{"formula": "copper iron sulfide", "sg": "No. 82", "xc": "GGA-PBEsol", "electronic density of states near the Fermi level (within about 0.2 eV) [states/eV per atom]": 0.328, "maximum site-projected spin moment [Bohr magnetons]": 2.769, "observed": "CuFeS2 (chalcopyrite, I-42d): ordered moment 3.8 μB (for Fe)"}
{"formula": "PrVOSe2", "sg": "No. 12", "xc": "optPBE-vdW", "electronic density of states near the Fermi level (within about 0.2 eV) [states/eV per atom]": 1.445, "spin polarization near the Fermi level [%]": 97.89, "maximum site-projected spin moment [Bohr magnetons]": 1.929}
{"formula": "Ta2Co3NiSi4", "sg": "No. 115", "xc": "vdW-DF-cx", "remark": "doubtful", "electronic density of states near the Fermi level (within about 0.2 eV) [states/eV per atom]": 0.535}
{"formula": "FePd3Ni4", "sg": "No. 139", "xc": "optB88-vdW", "electronic density of states near the Fermi level (within about 0.2 eV) [states/eV per atom]": 0.985, "spin polarization near the Fermi level [%]": -59.95, "maximum site-projected spin moment [Bohr magnetons]": 2.929}
{"formula": "Cr2MoTe6", "sg": "C2/m", "case": "on the lattice of V2MoTe6", "xc": "r2SCAN+rVV10", "remark": "doubtful", "electronic density of states near the Fermi level (within about 0.2 eV) [states/eV per atom]": 0.433, "spin polarization near the Fermi level [%]": -18.92, "maximum site-projected spin moment [Bohr magnetons]": 2.870}
{"formula": "TaNb2Si2", "sg": "No. 127", "case": "(110) biaxial strain, ε = +1.6%", "xc": "TPSS", "electronic density of states near the Fermi level (within about 0.2 eV) [states/eV per atom]": 0.610}
{"formula": "La3Hg2Sn4", "sg": "C2/m", "xc": "optB88-vdW", "electronic density of states near the Fermi level (within about 0.2 eV) [states/eV per atom]": 0.386}
{"formula": "ScCoZn", "sg": "No. 74", "case": "(100) biaxial strain, ε = +2%", "xc": "r²SCAN", "electronic density of states near the Fermi level (within about 0.2 eV) [states/eV per atom]": 0.609, "ΔE vs. the undeformed cell [meV per atom]": 6.915, "average in-plane stress (σxx + σyy)/2 (tensile > 0) [GPa]": 3.930}
{"formula": "Pt8Li", "sg": "No. 139", "xc": "rMGGAC", "electronic density of states near the Fermi level (within about 0.2 eV) [states/eV per atom]": 0.826}
{"formula": "Mo5Al2C2N", "sg": "No. 166", "case": "15 GPa", "xc": "GGA-PBEsol", "electronic density of states near the Fermi level (within about 0.2 eV) [states/eV per atom]": 0.772}
{"formula": "hexagonal ditungsten trinitride", "xc": "r2SCAN+D3(BJ)-ATM", "electronic density of states near the Fermi level (within about 0.2 eV) [states/eV per atom]": 0.356}
{"formula": "Y2CoMnCSi2", "sg": "Cm", "xc": "HSE", "electronic density of states near the Fermi level (within about 0.2 eV) [states/eV per atom]": 0.283}